With HSE06 on r2SCAN geometries, we obtain for an interstitial Ir atom in amorphous hydrogenated silicon nitride, a-SiN:H, containing 20 at.% H (q = +1, mean over supercells) (remark: not checked against measurements; the glass is a bond-switching model; a lower path may be missing) a migration barrier over 10 Å from the lowest-energy site of 4.23 eV.